DFT-r2SCAN gives Ru self-diffusion along the Σ13 (31-40)[0001] symmetric tilt grain boundary in hcp Ru (remark: this method missed its lab check; may depend on the cell's width) an Em(Ru_i) along [57̄20], self-interstitial of 0.92 eV.